Computed values

Zr4N5 (C2/m, #12) by DFT (PBEsol) → magnetic moment 0.00 μB/atom
CdZnAs4 (F222, #22), carriers: holes, per-atom: 0.1 by r2SCAN meta-GGA → superconducting temperature with 0.1 holes per atom in r2SCAN 12.7 K, superconducting temperature by anisotropic theory with 0.1 holes per atom in r2SCAN 12.8 K, electron-phonon coupling λ with 0.1 holes per atom in r2SCAN 1.41, logarithmic mean energy of the phonons that couple with 0.1 holes per atom in r2SCAN 9.3 meV
Cu2HgSiTe4 (I-4, #82) by HSE06 hybrid DFT → computed least direct gap 1.04 eV
VSi2 (F222, #22) by r2SCAN meta-GGA → magnetic moment 0.00 μB/atom
RbGe (P-43n, #218) by r2SCAN+rVV10 → density 3.73 g/cm³, energy above competing phases -116 meV/atom, cohesive energy 2.73 eV/atom [observed: density 3.63 g/cm³ (cubic)]
ZnCoS2 (R3m) by r2SCAN+rVV10 → largest atomic moment 2.26 μB, magnetisation 0.00 T, lead of parallel spins over the best other order -126 meV per magnetic atom
SrPt4As6 (C2/c, #15) by perturbation theory (r2SCAN) → electronic permittivity, as AMSET was given it 20.5
GaSiTe (R-3m, #166), temperature: 300 by Boltzmann equation in PET-MAD, on a structure that the potential relaxed and DFT didn't → share of the lattice thermal conductivity that is tunnelling between modes at 300 K by the Boltzmann equation in a learned potential 0.19 %, share of the heat-carrying phonons' scattering that is by four-phonon collisions at 300 K by the Boltzmann equation in a learned potential 14.8 %, free path beyond which half of the heat is carried at 300 K by the Boltzmann equation in a learned potential 254.7 nm, lattice thermal conductivity along a at 300 K by the Boltzmann equation in a learned potential 41.48 W/(m K), lattice thermal conductivity along b at 300 K by the Boltzmann equation in a learned potential 41.48 W/(m K), lattice thermal conductivity along c at 300 K by the Boltzmann equation in a learned potential 3.17 W/(m K)